First-principles data

At the RPBE on r²SCAN+rVV10 geometries level, one Ca atom on free-standing monolayer GaSe with one Se vacancy in the upper face (remark: the same calculation in r2SCAN+rVV10 missed its lab check; a lower state that displaces an atom of the sheet isn't counted) shows an E$_{sheet}$ + E$_{free}$ atom − E$_{sheet}$+atom at the most stable site of 2.11 eV and an energy of the most strongly bound site measured from the adatom state on the pristine sheet of -1.08 eV.
At the rev-vdW-DF2 on r²SCAN+rVV10 geometries level, Ti (single atom) / free-standing pristine 1L 1H-MoS$_{2}$ (remark: the same calculation in r2SCAN+rVV10 missed its lab check; a lower state that displaces an atom of the sheet isn't counted) shows an E$_{sheet}$ + E$_{free}$ atom − E$_{sheet}$+atom at the most stable site of 2.72 eV.
According to r²SCAN+rVV10, one Ir atom on free-standing monolayer h-BN with a four-atom hole (one N and its three neighbours) (remark: this method missed its lab check) has an E$_{sheet}$ + E$_{free}$ atom − E$_{sheet}$+atom at the most stable site of 8.85 eV, an adsorption energy at the most stable site relative to bulk Ir, negative if more stable than the bulk of -1.26 eV and an energy of the most strongly bound site measured from the adatom state on the pristine sheet of -7.78 eV.
According to r²SCAN+rVV10, a lone Au atom on unsupported monolayer 1H-MoS$_{2}$ with one S vacancy on the upper face, under 4% in-plane biaxial tension (remark: this method missed its lab check) has an E$_{sheet}$ + E$_{free}$ atom − E$_{sheet}$+atom at the most stable site of 3.84 eV, a saddle-point energy for permeation relative to the free atom of 0.35 eV, an adsorption energy at the most stable site relative to bulk Au, negative if more stable than the bulk of -0.02 eV, an energy change on moving one Au atom from the bulk to the transition state for crossing the sheet of 4.16 eV, an energy of the most strongly bound site measured from the adatom state on the pristine sheet of -2.77 eV and an E$_{TS}$ for penetration vs. adatom on the pristine sheet of 1.42 eV.
At the r2SCAN level, the Al-P pair (Al on Cu's site and P on Cu's site) in cubic copper (No. 225) (108-site supercell, 2.71 Å apart, on lattice sites 2.53 Å apart, sharing 4 host neighbours) (remark: this method missed its lab check on indium's pairs in Cu and Ag) shows a binding energy (positive for attraction) of -0.132 eV.
According to rev-vdW-DF2 on r²SCAN+rVV10 geometries, lone bismuth adatom on suspended monolayer 1H-WS$_{2}$ with a tungsten monovacancy (remark: the same calculation in r2SCAN+rVV10 missed its lab check) has an E$_{sheet}$ + E$_{free}$ atom − E$_{sheet}$+atom at the most stable site of 3.02 eV, a saddle-point energy for permeation relative to the free atom of -0.98 eV, an energy of the most strongly bound site measured from the adatom state on the pristine sheet of -2.70 eV and an E$_{TS}$ for penetration vs. adatom on the pristine sheet of -0.65 eV.
At the HSE06+rVV10 on r²SCAN+rVV10 geometries level, isolated Sn atom on defective free-standing ML 1H-WS$_{2}$ (one V_S, upper S sublayer) (remark: the same calculation in r2SCAN+rVV10 missed its lab check) shows an E$_{sheet}$ + E$_{free}$ atom − E$_{sheet}$+atom at the most stable site of 3.39 eV, a saddle-point energy for permeation relative to the free atom of 4.78 eV, an energy of the most strongly bound site measured from the adatom state on the pristine sheet of -2.40 eV and an E$_{TS}$ for penetration vs. adatom on the pristine sheet of 5.76 eV.
At the PBEsol on rescaled r²SCAN geometries level, the Ti-Ti pair (Ti on Al's site) in cubic nickel monoaluminide (No. 221) (CsCl type structure, 108-site supercell, 4.99 Å apart, on lattice sites 4.96 Å apart, sharing 1 host neighbour) (remark: not checked against measurements) shows a binding energy (positive for attraction) of -0.068 eV.
According to rev-vdW-DF2 on r²SCAN+rVV10 geometries, Mo single atom + 2 V_S2 (adjacent columns) in free-standing 1H-WS$_{2}$ monolayer (remark: the same calculation in r2SCAN+rVV10 missed its lab check) has an E$_{sheet}$ + E$_{free}$ atom − E$_{sheet}$+atom at the most stable site of 4.87 eV, a saddle-point energy for permeation relative to the free atom of -2.67 eV, an energy of the most strongly bound site measured from the adatom state on the pristine sheet of -3.89 eV and an E$_{TS}$ for penetration vs. adatom on the pristine sheet of -1.69 eV.
According to HSE06+rVV10 on r²SCAN+rVV10 geometries, one Cr atom on free-standing monolayer GaS with one S vacancy in the upper face (remark: the same calculation in r2SCAN+rVV10 missed its lab check) has an E$_{sheet}$ + E$_{free}$ atom − E$_{sheet}$+atom at the most stable site of 2.30 eV, a saddle-point energy for permeation relative to the free atom of 0.67 eV, an energy of the most strongly bound site measured from the adatom state on the pristine sheet of -1.62 eV and an E$_{TS}$ for penetration vs. adatom on the pristine sheet of 1.36 eV.
At the HSE06+rVV10 on r²SCAN+rVV10 geometries level, one Na atom on free-standing monolayer 1H-MoS2 with two neighbouring S vacancies in the upper face (remark: the same calculation in r2SCAN+rVV10 missed its lab check) shows an E$_{sheet}$ + E$_{free}$ atom − E$_{sheet}$+atom at the most stable site of 2.62 eV, a saddle-point energy for permeation relative to the free atom of 3.98 eV, an energy of the most strongly bound site measured from the adatom state on the pristine sheet of -1.15 eV and an E$_{TS}$ for penetration vs. adatom on the pristine sheet of 5.44 eV.
According to r²SCAN+rVV10, Nb (single atom) / free-standing pristine 1L 1H-MoS$_{2}$ (remark: this method missed its lab check; a lower state that displaces an atom of the sheet isn't counted) has an E$_{sheet}$ + E$_{free}$ atom − E$_{sheet}$+atom at the most stable site of 2.66 eV and an adsorption energy at the most stable site relative to bulk Nb, negative if more stable than the bulk of 4.10 eV.
According to HSE06+rVV10 on r²SCAN+rVV10 geometries, one nickel atom on an unsupported 1H-MoSe$_{2}$ monolayer with a pair of selenium vacancies stacked directly above one another in the two faces (remark: the same calculation in r2SCAN+rVV10 missed its lab check) has an E$_{sheet}$ + E$_{free}$ atom − E$_{sheet}$+atom at the most stable site of 3.19 eV and an energy of the most strongly bound site measured from the adatom state on the pristine sheet of -1.21 eV.
At the HSE06+rVV10 on r²SCAN+rVV10 geometries level, Ir adatom on free-standing graphene with a divacancy having 4 edge C atoms substituted by N (remark: the same calculation in r2SCAN+rVV10 missed its lab check) shows an E$_{sheet}$ + E$_{free}$ atom − E$_{sheet}$+atom at the most stable site of 8.49 eV and an energy of the most strongly bound site measured from the adatom state on the pristine sheet of -7.32 eV.
According to RPBE on r²SCAN+rVV10 geometries, one Fe atom on free-standing monolayer 1T-HfSe2 with one Se vacancy in the upper face (remark: the same calculation in r2SCAN+rVV10 missed its lab check) has an E$_{sheet}$ + E$_{free}$ atom − E$_{sheet}$+atom at the most stable site of 3.25 eV, a saddle-point energy for permeation relative to the free atom of -1.94 eV, an energy of the most strongly bound site measured from the adatom state on the pristine sheet of -0.26 eV and an E$_{TS}$ for penetration vs. adatom on the pristine sheet of 1.05 eV.
According to r2SCAN, the N-N pair (interstitial N) in tetragonal copper dialuminide (No. 140) (θ phase structure, 96-site supercell, 4.37 Å apart, sharing no host neighbours, each N beside 4 Al) (remark: not checked against measurements) has a binding energy (positive for attraction) of -0.056 eV.